First-principles data

When AgAlO2 (silver aluminate) (P31m, #157) (ion: Ag, by: vacancy, directions: 1) is calculated with a search for hops corrected in HSE06 (with a learned potential, which alone relaxed some or all structures) (remark: here with no correction for the supercell's size), the migration barrier for Ag by vacancies along the easiest path, by HSE06 is 1.03 eV.